Computed values

## O<sub>2</sub>Si [P3<sub>1</sub>21, trigonal], biaxially strained by +3.6% in the (0001) plane, cell otherwise fixed
non-SCC DFTB (tight binding) results
remark: doubtful
elastic strain energy: 7.143 meV atom⁻¹
mean in-plane stress σ<sub>∥</sub> (positive = tensile): 2.726 GPa

## MgCu3O4 [P3m1]
r²SCAN results
density of electronic states g(E) within roughly 0.2 eV on either side of the Fermi level: 0.923 states/eV per atom

## Ni2GeSi [P21], -2.4% biaxial strain in the (001) plane, other dimensions held
PBEsol results
density of electronic states g(E) within roughly 0.2 eV on either side of the Fermi level: 0.344 states/eV per atom
elastic strain energy: 17.38 meV atom⁻¹
mean in-plane stress σ<sub>∥</sub> (positive = tensile): -10.25 GPa

## V2AsP7 [Cc]
PBE results
volume per atom: 16.4 Å3/atom

## wurtzite GaN [P6<sub>3</sub>mc, hexagonal]
PBEsol results
minimum optical phonon frequency ω<sub>min</sub> at the Γ point (imaginary modes negative): 136.2 cm^-1

## MoAl2 [Fm-3m]
EAM (force field) results
remark: without LO-TO splitting
highest Γ-point phonon frequency: 178 cm^-1

## ordered Cd<sub>0.75</sub>Zn<sub>0.25</sub>Se [Cm, monoclinic], biaxially strained by +1% in the (010) plane
Stillinger-Weber (force field) results
volume per atom: 26.7 Å3/atom

## Sc2GaAlN4 [Cm]
PBE results
m<sub>e</sub>*: 0.41 m_e

## Y<sub>5</sub>Fe<sub>5</sub>Cd intermetallic [Cmcm, orthorhombic]
PBE results
total magnetic moment per atom: 0.00 Bohr magnetons per atom

## K<sub>2</sub>O<sub>6</sub>SbTa [P4/mmm, tetragonal], at a pressure of 10 GPa
PBE results
remark: doubtful
direction-averaged hole mass m<sub>h</sub> (harmonic mean): 1.189 m_e

## LiMgPtSn intermetallic [F-43m, cubic]
PET-MAD-S 1.6 (machine-learned potential) results
minimum optical phonon frequency ω<sub>min</sub> at the Γ point (imaginary modes negative): 118.2 cm^-1

## CNTa<sub>2</sub> [P-6m2, hexagonal], +2.4% [0001] uniaxial strain
SevenNet-0 (machine-learned potential) results
elastic strain energy: 9.862 meV atom⁻¹
tension-positive uniaxial stress: 11.40 GPa

## ordered Sn<sub>0.1</sub>Ge<sub>0.7</sub>Si<sub>0.2</sub> [R3m, rhombohedral]
revTPSS results
remark: doubtful: it includes the strain energy of another functional's geometry
heat of formation: 0.05 eV/atom

## hexagonal diamond Si [P63/mmc], -1% biaxial strain in the (10-10) plane
PBE results
elastic strain energy: 2.692 meV atom⁻¹
mean in-plane stress σ<sub>∥</sub> (positive = tensile): -2.143 GPa

## Al<sub>2</sub>BGaP<sub>4</sub> [Pm, monoclinic]
PBE results
theoretical band gap: 0.84 eV

## Ta<sub>2</sub>WC<sub>3</sub> (tantalum tungsten carbide) [I4/mmm, tetragonal]
PBE results
crystal density: 14.68 g/cm^3
nearest-neighbor distance averaged over all atoms: 2.210 Å
cell length a: 3.140 Å
lattice parameter c: 13.34 Å
W-site bond length averaged over the 6 nearest neighbours: 2.221 Å

## CsCl-type RuSi [Pm-3m, cubic]
PBEsol results
incompressibility: 279 GPa

## Mg<sub>2</sub>PdZn intermetallic [P4/mmm, tetragonal], under uniaxial strain of -3% in the [110] direction, other dimensions fixed
LDA results
remark: doubtful
average Fermi velocity: 9.498 10⁵ m/s
elastic strain energy: 8.242 meV atom⁻¹

## NbTiCo4 [F-43m]
r²SCAN results
remark: doubtful
volume per atom: 12.6 Å3/atom

## ordered Sr<sub>0.5</sub>Ca<sub>0.5</sub> [Pm-3m, cubic]
PET-OMat-S (machine-learned potential) results
volume per atom: 47.6 Å3/atom

## In [Pm-3m, cubic], at a pressure of 1 GPa
PBE results
cell length a: 3.057 Å
crystal density: 6.671 g/cm^3
nearest-neighbor distance averaged over all atoms: 3.057 Å
In-site bond length averaged over the 6 nearest neighbours: 3.057 Å
observed: In (distorted ccp, I4/mmm) at ambient pressure: density 7.31 g/cm³

## half-Heusler LiMgP [F-43m, cubic]
PBE+D3 results
theoretical direct band gap: 2.535 eV

## Mg6S5Te [P3m1]
PBEsol results
direction-averaged hole mass m<sub>h</sub> (harmonic mean): 0.437 m_e
Voigt–Reuss–Hill shear modulus: 16.01 GPa
Hill Young's modulus E<sub>H</sub>: 43.65 GPa
elastic modulus C<sub>11</sub>: 77.99 GPa
elastic modulus C<sub>12</sub>: 45.31 GPa

## LiInSn<sub>2</sub>O<sub>6</sub> (lithium indium tin oxide) [Pmm2, orthorhombic]
HSE06 results
theoretical band gap: 2.44 eV